Calculated properties

We ran r2SCAN on Nb2Mo5W5 in P2/m, no. 10 (1/1 superlattice) and found that its formation energy from the elements is -0.05 eV/atom.